Calculated properties

HF/CoSi2(111) (Si-terminated) by r2SCAN+rVV10//rev-vdW-DF2 (remark: the same calculation in rev-vdW-DF2 missed its lab check on binding energies) => harmonic Gibbs free energy of adsorption at 10 Pa and 200 °C 0.70 eV, harmonic Gibbs free energy of adsorption at 10 Pa and 300 °C 0.89 eV, harmonic Gibbs free energy of adsorption at 10 Pa and 400 °C 1.07 eV
AlMe2Cl adsorbed on a free monolayer of MoSe2, coverage 0.66 per nm², intact by r2SCAN+rVV10 => net QTAIM charge of the adsorbate -0.01 e, adsorption-induced vacuum level shift 0.32 eV
gaseous BiCl2⁻, triplet, anion of: bismuth dichloride by ωB97X-D3(BJ) => harmonic vibrational wavenumber (mode 1 of 4, in increasing order) 43 cm^-1, harmonic vibrational wavenumber (mode 2 of 4, in increasing order) 45 cm^-1, harmonic vibrational wavenumber (mode 3 of 4, in increasing order) 194 cm^-1, harmonic vibrational wavenumber (mode 4 of 4, in increasing order) 238 cm^-1
aqueous half-reaction [Cu(CH4N2S)(H2O)5]²⁺ + e⁻ ⇌ [Cu(CH4N2S)(H2O)3]⁺ + 2 H2O, ligand, in any protonation state: thiourea by ωB97M-V/SMD//B3LYP-D4 with 12 explicit outer waters (remark: the method's mean absolute error on like measurements is 0.19 V) => standard reduction potential on the SHE scale 0.49 V
densified SiO2 glass, one Ne atom, at one cell's bottleneck, centred 1.93 Å from the nearest atom of the undisturbed glass, closest contact Ne to O 2.20 Å, at the transition state by r2SCAN+rVV10 (remark: the glass is a bond-switching model) => QTAIM charge of Ne -0.04 e, maximum atomic displacement of the glass 0.31 Å, strain energy stored in the glass 0.42 eV
amorphous InGaZnO4, O atom (bonded to 1 In and 2 Ga; 2.42 Å from the defect) at an O vacancy (charge 0; the missing O was bonded to 3 In and 1 Ga; nearest metals In at 1.5 Å, In at 2.1 Å, Ga at 2.5 Å, In at 2.8 Å and Ga at 3.5 Å) by DFT-r2SCAN (remark: such values missed their lab check; a learned potential made the glass) => oxygen-17 quadrupolar coupling C_Q -3.71 MHz, electric-field-gradient (EFG) asymmetry η 0.79
a-In-Zn-O (cation ratio In:Zn = 1:3), Zn atom (bonded to 3 O; to 4 O without the defect; 2.52 Å from the defect) at an O vacancy holding one H (charge +1; as H on metal; the missing O was bonded to 1 In and 3 Zn; nearest metals Zn at 1.9 Å, Zn at 1.9 Å, Zn at 2.5 Å, In at 2.7 Å and In at 3.3 Å) by LAK on r2SCAN geometries (remark: such values missed their lab check; a learned potential made the glass; the structure isn't a minimum in HSE06) => ⁶⁷Zn NMR quadrupolar coupling parameter C_Q 52.7 MHz
4H-silicon carbide, aluminum-vacancy pair (Al(Si)–v(C)), 4H polytype, charge 0, spin 1/2, on the hexagonal site of C and the quasi-cubic site of Si, about Cs symmetry, nucleus: Si with 4 C at 1.88 Å, 3.01 Å from the atom with the most spin by DFT-HSE06 (remark: the isotropic part lacks core polarization) => ²⁹Si A-tensor principal component of least magnitude -24.3 MHz, intermediate-magnitude principal value of the ²⁹Si hyperfine tensor -25.0 MHz, silicon-29 hyperfine interaction along the principal axis of strongest coupling -32.6 MHz
SiClF3_ad → SiClF2_ad + F_ad on TiSi2(021) (C49 phase, Si termination, axes b > c > a) by harmonic transition-state theory on optB88-vdW//rev-vdW-DF2 (remark: the same calculation in rev-vdW-DF2 missed its lab check on barriers; DFT didn't follow the whole path) => log10 k_fwd (s⁻¹) at 200 °C 6.3, log10 k_fwd (s⁻¹) at 300 °C 7.3, log10 k_fwd (s⁻¹) at 400 °C 7.9, log10 of the backward rate constant in site⁻¹ s⁻¹ at 300 °C and unit coverages 3.6, log10 of the reaction probability per incident gas molecule at 300 °C -5.9
amorphous SiN:H containing 20 at.% hydrogen (modeled as Si44N62H26), one NO molecule, at one cell's bottleneck, in a ring of 8 Si and 8 N atoms, centred 1.18 Å from the nearest atom of the undisturbed glass, closest contact N to N 1.94 Å by transition-state theory on r2SCAN+rVV10 (remark: not checked against measurements; the glass is a bond-switching model; the search can miss sites where the gas takes an electron or reacts; for the intact gas, which may also react with the glass; the gas is partly an ion, which semilocal DFT favours; uncertain by an order of magnitude or more; a real film may be far more permeable) => cell-specific log10 permeability (mol/(m s Pa), dilute gas, T = 25 °C) -38.8, cell-specific log10 permeability (mol/(m s Pa), dilute gas, T = 200 °C) -30.5, cell-specific log10 permeability (mol/(m s Pa), dilute gas, T = 400 °C) -26.2
H-covered Si(001)-2×1, band of the Si-H stretch of SiH bonded to three Si (one mode per cell) at the reacting site before the step BH3(g) + H* → BH2* + H2(g) (at a surface Ge atom next to Si), 2.4 nm² cell by rev-vdW-DF2 => harm. freq. 2081 cm^-1
adsorbed H2 on Ir(111) with preadsorbed F at 7.8 atoms/nm², 1.03 nm² cell by optB88-vdW//rev-vdW-DF2 (remark: the same calculation in rev-vdW-DF2 missed its lab check on clean surfaces; an adsorbed state may be short-lived; it binds differently on the clean surface) => change in adsorption energy relative to the clean surface (positive = weaker binding) -0.59 eV
aqueous-phase conversion of [Pb(OH)(H2O)4]⁺ to [Pb(OH)2(H2O)2] with release of H2O and H⁺ by ωB97M-V/SMD//B3LYP-D4 with no outer waters and a literature proton hydration energy (remark: this method missed its lab check; the method's mean absolute error on like measurements is 4.1 log units) => acid dissociation constant (pKa) at 25 °C 7.4, standard molar Gibbs energy of reaction at 25 °C 42.3 kJ mol⁻¹
hydroxylated monoclinic ZrO2(-111), with 4.5 bridging OH per nm², surface Zr atom (bonded to 7 O and H, and to Si of the adsorbate; 1.2 Å below the adsorbate-free surface's top heavy atom) beside reacted SiH2I2 (split into SiH2 (on O and Zr), I (on Zr) and I (with no bond to the surface)), coverage 0.75 per nm² by r2SCAN+rVV10 (remark: other products may be lower) => shortest Zr-O bond distance 2.03 Å, Zr-O bond length (max) 2.65 Å, bonded Zr–H distance 2.27 Å, Zr–Si bond length to the adsorbate 3.07 Å
MgO in Fm-3m, interstitial H next to interstitial H, charge -1, spin 1/2, about D2h symmetry, nucleus: Mg with 6 O at 2.05 to 2.12 Å, 3.88 Å from the atom with the most spin, mean of 4 alike by PBEsol on HSE06 geometries (remark: this charge is never the stable one; the isotropic part lacks core polarization) => A_iso(²⁵Mg) -0.80 MHz, magnesium-25 anisotropic HFCC b defined by A∥ = a_iso + 2b -0.10 MHz
oxygen vacancy in amorphous In–Ga–Zn–O (In:Ga:Zn = 3:2:1), mean over samples by HSE06 + transition-state theory with r2SCAN prefactors (remark: a learned potential made the glass; not checked against measurements) => E_a of defect diffusion in charge state +2, 100–400 °C 1.36 eV
the aqueous cleavage of the Si-Sn bond of SiH2(OH)-SnH3 (a cluster model of SiGeSn) by HF, 3 further explicit waters, etchant at 1 mol/L, associative path by PBE0-D3(BJ)/SMD//B3LYP-D4 (remark: this method missed its lab check) => Δ‡G at 25 °C (greatest increase from the reactants or any preceding local minimum) 56.5 kJ mol⁻¹, common logarithm of the transition-state theory (TST) rate per bond per second in 1 molar etchant at 25 °C 2.9
yttrium aluminum garnet (YAG), tantalum atom occupying an aluminum lattice site, on the 16a site with 6 O neighbours at a mean 1.92 Å by DFT-r2SCAN (remark: this charge state isn't settled) => Bader charge of the Ta atom in charge state 0 2.27 e
Ru(0001)-(1×1)-H with H in all fcc hollows, F atom (in C4HF6; bonded to C; F-C 1.31 Å; one of 2 alike) of reacted hexafluorobutadiene (turned into C4HF6 (with H from the slab, on Ru)), coverage 0.99 per nm² by PBEsol ΔSCF on r2SCAN+rVV10 geometries (remark: not checked against measurements; other products may be lower) => F 1s binding energy shift relative to F bonded to C in gas-phase C4F6 (1.31 Å from its heavy neighbor), with the adsorbate-free surface's work function added -2.12 eV
SiI2N(C(CH3)(NCH3))(CH3)* → Me-amd* + SiI2* on Ni-terminated δ-Ni2Si(100) (b < a < c), Me-amd: N,N'-dimethylacetamidinate by harmonic transition-state theory on optB88-vdW//rev-vdW-DF2 (remark: the same calculation in rev-vdW-DF2 missed its lab check on barriers; a bond is so stretched that an adsorbate may be little more than its pieces; the barrier may be too low, as DFT didn't follow the whole path) => log10 of the backward rate constant in site⁻¹ s⁻¹ at 300 °C and unit coverages 6.3
gaseous BiF4, name: bismuth tetrafluoride by ωB97M-V//ωB97X-D3(BJ) (remark: not checked against measurements) => vertical electron affinity 4.52 eV, electron affinity E(optimized neutral) − E(optimized anion) 5.36 eV, vertical detachment energy (VDE) of the anion 5.86 eV
OH/H2O-terminated GaN(0001) (3:1, one ligand on every top Ga) after HF adsorption at 7.6 nm⁻², 1.05 nm² cell by r2SCAN+rVV10 (remark: a rebuilt layer, which a real surface needn't reach; the polar slab has an unscreened field; the starting surface has a lower form) => avg. Bader partial charge, added H on 1 O 0.63 e, average H–O bond length of added H bonded to 1 O 0.994 Å
amorphous Al2O3 with 7.2 OH per nm², reaction Mo(CO)6 → Mo(CO)5* + CO at a full inhibitor layer of aniline (bound by aniline + OH* → C6H6N* + H2O; 4.5 per nm²), 1.11 nm² cell by rev-vdW-DF2//r2SCAN+rVV10 (remark: not checked against measurements; from a constrained structure, not a true saddle; one patch of a glass that a learned potential made; the slab has a lower form) => transition-state energy referenced to the reactants at infinite separation 7.54 eV, activation energy E_a referenced to the adsorbed state 7.82 eV
complexation equilibrium [ZnCl3(H2O)]⁻(aq) + Cl⁻(aq) ⇌ [ZnCl4]²⁻(aq) + H2O by PBE0-D3(BJ)/SMD//B3LYP-D4 with 12 explicit outer waters (remark: the same calculation in ωB97M-V/SMD missed its lab check; the method's mean absolute error on like measurements is 2.2 log units) => lg K for complex formation at 25 °C -1.6
(Mg, Sn)-codoped w-AlN with Mg on 8.33% and Sn on 8.33% of cation sites, stress-free, one quasi-random Al40Mg4Sn4N48 cell by DFT (LDA) (remark: the same calculation in r2SCAN+rVV10 missed its lab check) => k_t² 9.4 %
a-In-Ga-O (cation ratio In:Ga = 3:1), In atom (bonded to 6 O at 2.04 to 2.47 Å), defect-free, quenched sample 2 by LAK on r2SCAN geometries (remark: such values missed their lab check, which had only other elements; a learned potential made the glass) => ¹¹⁵In C_Q 317 MHz
surface reaction Me-amd(ads) + HCOOH(ads) → HMe-amd(ads) + HCOO(ads) on Rh(111), HMe-amd: N,N'-dimethylacetamidine, Me-amd: N,N'-dimethylacetamidinate by r2SCAN+rVV10//rev-vdW-DF2 (remark: not checked against measurements; the slab's lower magnetic state isn't used) => ΔE_r (each adsorbed species calculated separately) -0.71 eV
N on O's site in amorphous In-Zn oxide (In:Zn = 1:1), at an O site originally bonded to In at 2.08 Å, In at 2.09 Å, In at 2.26 Å, In at 2.33 Å by DD-PBE0 (remark: a learned potential made the glass; not checked against measurements, and a related check on crystals missed; one site in one model; includes a lasting rearrangement of the glass) => trap depth E_c − E_t (1+/1−) 0.95 eV, trap level E_t − E_v (1+/1−) 1.65 eV
monoclinic hafnium oxide, molybdenum atom occupying a hafnium lattice site, charge -2, spin 1, about C1 symmetry, nucleus: Mo with 6 O at 2.06 to 2.36 Å, part of the defect and with the most spin by DFT-HSE06 (remark: transition-metal guests' couplings missed their lab check; this charge is never the stable one; the orbital term is left out, and may be large) => isotropic ⁹⁵Mo hyperfine coupling a 109 MHz, axial ⁹⁵Mo hyperfine coupling b (A∥ = a + 2b) -12.4 MHz
a-Ga-Zn-O (cation ratio Ga:Zn = 2:1), Zn atom (neighbours O at 1.92, 1.95 and 2.03 Å; nearest metal Zn at 2.98 Å; 1.91 Å from the defect) at an O vacancy (charge +1; the missing O was bonded to 2 Ga and 1 Zn; nearest metals Zn at 1.9 Å, Ga at 1.9 Å, Ga at 2.5 Å, Ga at 3.1 Å and Ga at 3.2 Å) by DFT-r2SCAN (remark: not checked against measurements; a learned potential made the glass; the isotropic part lacks core polarization; this form is never the stable one in HSE06) => ⁶⁷Zn isotropic hf coupling 129 MHz, smallest-magnitude principal value of the ⁶⁷Zn hyperfine tensor 121 MHz, intermediate-magnitude principal value of the ⁶⁷Zn hyperfine tensor 124 MHz, principal ⁶⁷Zn hyperfine coupling constant of largest magnitude 141 MHz
gas-phase diatomic CaS dissociating to Ca + S by ωB97M-V//ωB97X-D3(BJ) (remark: not checked against measurements) => ΔE_diss(0 K) 3.28 eV
aluminum antimonide (AlSb), titanium in an interstitial position by DFT-HSE06 (remark: a lower state may be missing; a charge may not be stable; this method missed its lab check on levels) => zero-phonon energy for electron capture at a centre of charge +2 1.51 eV, E_rel (e⁻ capture at q = +2) 0.10 eV, average phonon energy for electron capture in charge state +2 34 meV, lower-bound Huang-Rhys factor for capture of an electron by the defect with charge +2 3.0, classical barrier for nonradiative electron capture in the +2 charge state 4.97 eV, emission peak energy for radiative electron capture in charge state +2 1.41 eV